At the PBE level, tetragonal Ba3ZrSn2O9 [P4/mmm, no. 123] (remark: doubtful: it includes the strain energy of another functional's geometry) shows a formation energy from the elements of -2.46 eV atom⁻¹.
According to PBEsol, antifluorite Li2Te (at 6 GPa) (remark: without LO-TO splitting) has a top zone-centre optical mode of 374 1/cm.
According to GW (G0W0@PBE), hexagonal Li3Bi [P6_3/mmc, no. 194] (uniaxially strained by +2.4% along [11-20]) has a calculated min. direct gap of 1.391 eV.
At the MACE-MPA-0 (machine-learned potential) level, cubic PbSnHfNbO6 [F-43m, no. 216] shows a formation energy from the elements of -2.32 eV atom⁻¹.
According to PBE, Pt10In2CSe [Pmmm] has a density of states N(E) averaged over approximately EF ± 0.4 eV of 0.401 states/eV per atom.
According to rev-vdW-DF2, monoclinic Mo4Se3Te5 [Pm, no. 6] (at 8 GPa) (remark: doubtful: the average over energy may be far from the value at the Fermi level itself, and can even change the other way) has a density of states N(E) averaged over approximately EF ± 0.4 eV of 0.346 states/eV per atom.
At the PET-OMAD-S (machine-learned potential) level, tetragonal W2TeO9 [P4/mmm, no. 123] ((001) plane strained biaxially by -1%) shows a V/N of 13.9 Å³ per atom.
At the PBEsol level, monoclinic Sn3SiO8 [C2/m, no. 12] shows a V/N of 11.0 Å³ per atom.
At the HSE06 level, CaSnO3 [Pm-3m] (on the lattice of CaTiO3) shows a calculated min. direct gap of 6.040 eV.
At the PBE level, rhombohedral GeSi7 [R3m, no. 160] shows a V/N of 20.8 Å³ per atom.
According to MACE-MPA-0 (machine-learned potential), orthorhombic TaNbN2 [Amm2, no. 38] has a V/N of 10.8 Å³ per atom.
According to GW (G0W0@PBE), trigonal Pb2SbI [P3m1, no. 156] has a calculated band gap Eg of 0.47 eV.
According to r²SCAN, orthorhombic Fe2CoPd2Ni [Amm2, no. 38] has a net magnetic moment μ of 1.59 Bohr magnetons per atom.
According to RPBE, rhombohedral Zr2Ta3C5 [R-3m, no. 166] has a density of states N(E) averaged over approximately EF ± 0.2 eV of 0.267 states/eV per atom.
According to PBEsol, trigonal Ce2LaO3 [P-3m1, no. 164] has a compression modulus of 155 GPa.
According to HSE06, tetragonal Rb2CsScF6 [I4/m, no. 87] has a calculated min. direct gap of 8.284 eV.
According to MACE-MPA-0 (machine-learned potential), monoclinic Bi4AsO4I [C2/m, no. 12] has a lowest zone-center optical phonon frequency (negative if imaginary) of -50.53 1/cm.
At the PBE level, orthorhombic Ni2PI [Pmn2_1, no. 31] shows a V/N of 18.7 Å³ per atom.
At the LDA level, a 2D sheet of In2SeS (remark: doubtful) shows a hole effective mass (harmonic mean over directions) of 4.015 mₑ.
According to PBE, hexagonal Sb3S4 [P6_3/m, no. 176] has a mass density of 4.559 g/cm³, an average distance from each atom to its closest neighbor of 2.687 angstrom, a unit-cell edge length a of 10.47 angstrom, a c-axis lattice parameter of 3.789 angstrom and an average of the 8 shortest interatomic distances from the Sb site of 3.121 angstrom.
According to PBE, monoclinic In2Ga3AlN6 [Cm, no. 8] ((100) plane strained biaxially by +1.2%) has a longest N bond length in the first coordination shell of 2.202 angstrom and a strain component in the direction normal to (100) of -0.934 %.
According to SevenNet-0 (machine-learned potential), hexagonal TaNbCo6 [P-6m2, no. 187] (uniaxially strained by +3.6% along [1-100]) has an energy difference ΔE with respect to the unstrained lattice of 5.806 meV/atom and a σ (uniaxial, tension positive) of 4.276 GPa.
At the PBEsol level, Al3PAs2 [P3m1] shows a calculated band gap Eg of 1.27 eV.
According to PET-OMAD-S (machine-learned potential), rhombohedral InBGaAl2As5 [R3m, no. 160] has a compression modulus of 69 GPa.